Simulation summary

* CuZnW$_{2}$O$_{8}$ (P1): r2SCAN+U magnetic moment 0.00 μB per atom
* MnP-type iridium monosilicide: r2SCAN signed spin polarisation of the current (majority +, minority −) 0.00 %, smallest principal plasma frequency 1.87 eV, maximum plasma frequency over all directions 5.74 eV, ρλ product 16.8 10⁻¹⁶ Ω m², best-axis ρλ product 8.2 10⁻¹⁶ Ω m², resistivity × electron MFP, worst axis 65.0 10⁻¹⁶ Ω m²
* MnGa2O4 (Fd-3m), (100) surface: r2SCAN IP 4.80 eV
* Ba$_{6}$ZrO$_{8}$ (Fm$\bar{3}$m): r2SCAN+rVV10 volume 20.6 Å^3/atom
* Sr3P14 (P21/c): r2SCAN's bands fitted to HSE06's (with spin-orbit coupling) energy gap E$_{g}$ of the band structure used, at the HSE06+SOC level 2.54 eV
* gadolinium oxytelluride (Gd$_{2}$O$_{2}$Te) (I4/mmm), (0 0 1) face: r2SCAN IP 6.18 eV
* kesterite-type Ag2ZnGeS4, temperature: 300: Boltzmann equation in the hybrid HSE06 direction-averaged lattice thermal conductivity κ$_{lat}$ at room temperature from the HSE06 phonon BTE 1.10 W m⁻¹ K⁻¹, κ$_{L}$ along the lowest-κ direction at room temperature (HSE06, BTE) 1.03 W m⁻¹ K⁻¹, ratio of κ$_{L}$ along the most conductive direction to that along the least conductive at room temperature (Boltzmann transport, HSE06) 1.11, average phonon linewidth as a percentage of frequency at room temperature from a BTE calculation at the HSE06 level 3.96 %, coherence fraction κ$_{C}$/κ$_{L}$ at room temperature (HSE06, BTE) 10.29 %
* Ca$_{2}$ZrTiSi$_{2}$O$_{10}$ (P$\bar{1}$): r2SCAN bulk modulus 126 GPa
* Mg2TeO5 (Cmcm): HSE06 calculated smallest valence-to-conduction band separation at the same k-point 4.17 eV, calculated E$_{g}$^SOC 4.17 eV
* Cu2CdSiSe4 (Pmn21): r2SCAN+rVV10 formation energy per atom -0.46 eV atom⁻¹
* Ca$_{2}$PdCu$_{2}$ (Immm): anisotropic Eliashberg theory in r2SCAN anisotropic Eliashberg T$_{c}$ (r2SCAN, with any spin-orbit correction) 0.0 K
* ordered Hf$_{0.5}$Ti$_{0.5}$C (R$\bar{3}$m): G₀W₀@r2SCAN G0W0 quasiparticle lifetime of electrons 2 eV above the Fermi level 18.4 fs, G₀W₀ IMFP for 2 eV electrons 9.2 nm, G₀W₀ IMFP for 5 eV electrons 1.6 nm, τ$_{h}$ at 2 eV (G₀W₀) 15.5 fs, G0W0 hole inelastic mean free path at 2 eV 8.4 nm
* PbMn$_{2}$Cl$_{6}$ (P$\bar{3}$1m), (10$\bar{1}$2) face: r2SCAN+U+rVV10 specific surface energy 0.38 J/m^2
* Sr$_{2}$La$_{2}$O$_{5}$ (Cmcm), (0 0 1) face: r2SCAN specific surface energy 0.82 J/m^2
* Ga$_{4}$SnSb$_{2}$S (I$\bar{4}$2m), temperature: 300, mass of: S, mass: 127.6: Boltzmann equation in r2SCAN+rVV10, with S's mass set to 127.6 coherence fraction κ$_{C}$/(κ$_{P}$ + κ$_{C}$) at room temperature from r2SCAN BTE calculations with one element's mass modified 1.15 %, relative weight of four-phonon processes in the scattering of heat-conducting phonons at room temperature after changing the mass of one atomic species (r2SCAN Boltzmann transport) 11.9 %, mean free path Λ$_{50}$ at which the normalized cumulative κ$_{lat}$ reaches 0.5 (r²SCAN BTE, one element's mass modified, T = 300 K) 236.2 nm, lattice thermal conductivity along the a axis at room temperature from the Boltzmann transport equation in r2SCAN with the atomic mass of one element changed 11.79 W m⁻¹ K⁻¹, phonon thermal conductivity along the b axis at room temperature from r²SCAN Boltzmann transport calculations with the mass of one atomic species modified 11.79 W m⁻¹ K⁻¹, c-axis lattice thermal conductivity at room temperature from the Boltzmann transport equation in r2SCAN with the atomic mass of one element altered 10.02 W m⁻¹ K⁻¹
* Sn$_{2}$Te$_{3}$ (Pnma), temperature: 300: HSE06+D3 proportion of heat-carrying phonon scattering due to 4-phonon interactions at room temperature (Peierls-Boltzmann equation, HSE06 hybrid functional) 16.6 %, HSE06 BTE mean free path Λ$_{50}$ at 50% thermal conductivity accumulation at room temperature 10.6 nm
* Tl2Ag2GeTe4 (P2/c), (100) surface: r2SCAN+rVV10 electron work function 4.27 eV
* pseudobrookite-type iron dititanate, temperature: 300: Boltzmann equation in PET-OMat, on a structure that the potential relaxed and DFT didn't (remark: without scattering by spins) phononic thermal conductivity κ$_{ph}$ parallel to the crystallographic b axis at room temperature from the BTE with a machine learning potential (MLP) 4.37 W m⁻¹ K⁻¹, lattice thermal conductivity along the c axis at room temperature (BTE, MLIP) 4.46 W m⁻¹ K⁻¹
* AgHg2InS4 (I-42m): HSE06 calculated smallest valence-to-conduction band separation at the same k-point 0.87 eV
* B2 cobalt aluminide, (1 1 1) face: r2SCAN+rVV10 electron work function 4.48 eV
* WRh3 (P63/mmc), (30-31) surface: r2SCAN electron work function 4.90 eV
* Hf$_{2}$TiO$_{6}$ (P2$_{1}$/c): r2SCAN0, of the electrons alone, at long wavelengths refractive index n 2.116, birefringence 0.102
* Ra2Ge (Fm-3m): r2SCAN (remark: without scattering by electrons; metallic, and in good metals electrons carry most of the heat; the lattice part leaves out scattering by electrons, so may be too high) κ$_{ph}$,a (300 K, r2SCAN BTE) 2.21 W m⁻¹ K⁻¹, BTE-calculated b-direction phonon thermal conductivity κ$_{ph}$ at room temperature in r2SCAN 2.21 W m⁻¹ K⁻¹, κ$_{ph}$ ∥ c (300 K, BTE, r2SCAN) 2.21 W m⁻¹ K⁻¹, directionally averaged lattice thermal conductivity κ$_{l}$ at room temperature for a monoisotopic composition (Peierls–Boltzmann equation, r2SCAN) 2.21 W m⁻¹ K⁻¹, lattice thermal conductivity along the most conductive direction at room temperature (BTE, r2SCAN) 2.21 W m⁻¹ K⁻¹
* Ba$_{3}$In$_{4}$O$_{9}$ (R32): r2SCAN0 calculated band gap 4.32 eV